According to r²SCAN+rVV10, Ba₄Fe₂I₅S₄ [I4/m] has a m_h (∥ ab) of 19 m_e and a c-axis hole mass m_h,c of 9.3 m_e.
At the r²SCAN+rVV10 level, C₂₆H₄₂N₄ [P1̄] shows a valence-band hole effective mass at an angle of 8° to the reciprocal axis a* of 10 m_e and an effective mass of holes at 4° to the b-axis of 14 m_e.
At the r²SCAN+rVV10 level, C₈H₁₀O₄ [P2₁/c] shows a valence-band hole effective mass at an angle of 4° to a of 2.7 m_e, a hole effective mass along b of 14 m_e and a hole mass 4° off the ab-plane normal of 25 m_e.
According to r²SCAN+rVV10, FrAs4O6Br [P6/mmm] has a m_h (∥ ab) of 0.80 m_e.
At the r²SCAN+U level, LiNi₂O₄ [Imma] shows a c-axis hole mass m_h,c of 1.4 m_e, a hole effective mass along b of 2.5 m_e and a m_h* along a of 3.4 m_e.
According to r²SCAN+rVV10, O₇Se₂U [P1̄] has a hole effective mass along a direction 2° from [11̄0] of 1.4 m_e, a hole effective mass along a direction 21° from [110] of 2.9 m_e and a hole mass 7° off the ab-plane normal of 4.5 m_e.
At the r²SCAN+rVV10 level, ClLaO₇Pb₆ [C2/m] shows a hole effective mass along b of 1.4 m_e, a valence-band hole effective mass at an angle of 8° to a of 6.0 m_e and a hole mass 8° off the ab-plane normal of 11 m_e.
At the r²SCAN level, RbLiCrO4 [P31c] shows a m_h (∥ ab) of 8.1 m_e and a c-axis hole mass m_h,c of 2.2 m_e.
According to r²SCAN, BLiO₃Sr [P2₁/c] has a hole mass 7° off the ab-plane normal of 2.3 m_e, a hole effective mass along b of 3.0 m_e and a valence-band hole effective mass at an angle of 7° to a of 12 m_e.
At the r²SCAN+rVV10 level, Cs3Eu2Cl9 [P-3m1] shows a m_h (∥ ab) of 2.1 m_e and a c-axis hole mass m_h,c of 14 m_e.
According to r²SCAN, CCaNa₃O₇P [P2₁/m] has a m_h* along a of 2.5 m_e.
At the r²SCAN+U+rVV10 level, AgCl₆CoRb [C2] shows a m_h* along a of 4.3 m_e and a hole effective mass along b of 4.4 m_e.
At the r²SCAN+rVV10 level, C18H14O3 [P-1] shows a hole effective mass along a direction 8° from [011̄] of 4.4 m_e, a hole effective mass along a direction 19° from [011] of 10 m_e and a valence-band hole effective mass at an angle of 11° to a of 32 m_e.
At the r²SCAN+rVV10 level, Ga₂MgSeTe₃ [P1] shows a hole effective mass along a direction 16° from [11̄1̄] of 0.37 m_e, a hole effective mass along a direction 18° from [110] of 0.92 m_e and a hole effective mass along a direction 12° from [101] of 4.1 m_e.
According to r²SCAN, Hg₂O₇PV [Cm] has a hole effective mass along a direction 24° from [101] of 0.83 m_e, a hole effective mass along b of 1.3 m_e and a m*_h (∥ [101̄]) of 6.8 m_e.
According to r²SCAN+rVV10, Ba₆I₃P₂Rh [C2/m] has a hole effective mass along a direction 6° from [101̄] of 3.6 m_e, a hole effective mass along b of 9.2 m_e and a m*_h (∥ [101]) of 13 m_e.